DFT-LDA run on Cu2 In2 S1 Se1 Te2 (P1, no. 1) finished: energy of mixing ΔE_mix (reference states: Cu₂In₂SSe₃ and Cu₂In₂STe₃, both in space group C2) = 2.219 meV/atom